Calculated properties

gaseous triisobutylaluminium (Al(iBu)3), Al atom (bonded to 3 C), isolated molecule
functional: HSE06 ΔSCF on r²SCAN+rVV10 geometries
remark: its lab check passed, but lacked some of these elements; its calibration, in a metal, may not carry over
Al 2p3/2 XPS binding energy on the vacuum scale with single-line experimental calibration: 78.65 eV